DFT results

1. 4H-SiC [P63mc], Al on Si's site next to a vacancy of C, 4H polytype, charge -2, spin 1/2, on the hexagonal site of Si and the quasi-cubic site of C, about Cs symmetry, nucleus: C with 4 Si at 1.85 to 1.90 Å, 1.9 Å from the atom with the most spin, mean of 2 alike: HSE isotropic ¹³C hyperfine coupling a 5.74 MHz, axial ¹³C hyperfine coupling b (A∥ = a + 2b) 1.65 MHz, net spin on the atom (in its Voronoi cell) 0.015 electrons, net s spin on the atom (in its PAW sphere) 0.001 electrons, net p spin on the atom (in its PAW sphere) 0.005 electrons